DFT results

When Si on Hf's site next to a vacancy of O in HfO2 (Pca21) (charge +1, spin 1/2, on the O site with 4 Hf at a mean 2.18 Å, about C1 symmetry, nucleus: O with 4 Hf at 2.12 to 2.23 Å, 2.21 Å from the atom with the most spin) is calculated with r2SCAN on HSE06 geometries (remark: the electron may be partly the host's own; in a test radical the isotropic part was over 25% off the all-electron value), the isotropic ¹⁷O hyperfine coupling a is -17.1 MHz and the axial ¹⁷O hyperfine coupling b (A∥ = a + 2b) is -4.25 MHz.
When the Hf$_\text{Y}$–Ca$_\text{Y}$ complex in cubic Y$_2$O$_3$ (charge +1, spin 1/2, on the Y site with 6 O at a mean 2.28 Å and the Y site with 6 O at a mean 2.28 Å, about C1 symmetry, nucleus: O with 4 Y at 2.22 to 2.37 Å, 2.99 Å from the atom with the most spin) is calculated with DD-PBE0 on HSE06 geometries, the isotropic ¹⁷O hyperfine coupling a is -6.78 MHz, the axial ¹⁷O hyperfine coupling b (A∥ = a + 2b) is -6.68 MHz, the quadrupole coupling eQVzz/h of ¹⁷O is 1.02 MHz and the net spin on the atom (in its Voronoi cell) is 0.037 electrons.
We ran DD-PBE0 on HSE06 geometries on the Zn$_\text{Al}$–Mg$_\text{Al}$ complex in α-Al$_2$O$_3$ (charge +1, spin 3/2, about C1 symmetry, nucleus: O with 3 Al at 1.87 to 2.06 Å and 1 Mg at 2.33 Å, with the most spin) and found that its isotropic ¹⁷O hyperfine coupling a is -18.8 MHz, its axial ¹⁷O hyperfine coupling b (A∥ = a + 2b) is -40.0 MHz, its quadrupole coupling eQVzz/h of ¹⁷O is -13.4 MHz and its net spin on the atom (in its Voronoi cell) is 0.774 electrons.
When the Si$_\text{Hf}$–Al$_\text{Si}$ complex in hafnon (HfSiO$_4$) (charge 0, spin 1/2, about C1 symmetry, nucleus: O with 1 Si at 1.63 Å and 2 Hf at 2.13 to 2.24 Å, 4.92 Å from the atom with the most spin) is calculated with DD-PBE0 on HSE06 geometries (remark: a lower, rearranged state exists), the isotropic ¹⁷O hyperfine coupling a is -3.46 MHz, the axial ¹⁷O hyperfine coupling b (A∥ = a + 2b) is -2.84 MHz and the net spin on the atom (in its Voronoi cell) is 0.015 electrons.
We ran DFT-HSE06 on Os$_\text{Zr}$ in monoclinic ZrO$_2$ (P2$_1$/c, no. 14) (charge -3, spin 1/2, about C1 symmetry, nucleus: O with 2 Zr at 2.03 to 2.18 Å and 1 Os at 2.09 Å, 2.09 Å from the atom with the most spin) (remark: this charge is never the stable one) and found that its isotropic ¹⁷O hyperfine coupling a is 2.10 MHz, its axial ¹⁷O hyperfine coupling b (A∥ = a + 2b) is -1.18 MHz, its quadrupole coupling eQVzz/h of ¹⁷O is -2.57 MHz, its field-gradient asymmetry η is 0.29, its net spin on the atom (in its Voronoi cell) is 0.012 electrons and its net p spin on the atom (in its PAW sphere) is 0.002 electrons.
We ran DD-PBE0 on HSE06 geometries on the V$_\text{O}$–Mg$_\text{Hf}$ complex in HfZrO$_4$ (Pc, no. 7) (polar orthorhombic phase, Hf and Zr in alternate (001) planes, charge -1, spin 1/2, on the O site with 2 Hf and 1 Zr at a mean 2.11 Å, about C1 symmetry, nucleus: O with 1 Hf at 2.07 Å and 2 Zr at 2.07 to 2.17 Å, 4.21 Å from the atom with the most spin) and found that its isotropic ¹⁷O hyperfine coupling a is -13.3 MHz, its axial ¹⁷O hyperfine coupling b (A∥ = a + 2b) is -1.82 MHz, its quadrupole coupling eQVzz/h of ¹⁷O is -1.20 MHz and its net spin on the atom (in its Voronoi cell) is 0.028 electrons.
When Hg$_\text{Sn}$ in tetragonal rutile SnO$_2$ (charge +1, spin 1/2, about C2h symmetry, nucleus: O with 1 Hg at 2.04 Å and 2 Sn at 2.11 Å, 3.01 Å from the atom with the most spin, mean of 2 alike) is calculated with DD-PBE0 on HSE06 geometries, the isotropic ¹⁷O hyperfine coupling a is -8.41 MHz, the axial ¹⁷O hyperfine coupling b (A∥ = a + 2b) is -5.95 MHz, the quadrupole coupling eQVzz/h of ¹⁷O is -11.2 MHz and the net spin on the atom (in its Voronoi cell) is 0.031 electrons.
When the Sn$_\text{Zn}$–Ag$_\text{Zn}$ complex in zincite (ZnO) (charge +2, spin 1/2, about C1 symmetry, nucleus: O with 2 Zn at 1.95 to 1.99 Å, 1 Ag at 2.08 Å and 1 Sn at 2.15 Å, 2.08 Å from the atom with the most spin) is calculated with r2SCAN on HSE06 geometries (remark: in a test radical the isotropic part was over 25% off the all-electron value), the isotropic ¹⁷O hyperfine coupling a is -16.9 MHz and the axial ¹⁷O hyperfine coupling b (A∥ = a + 2b) is -14.3 MHz.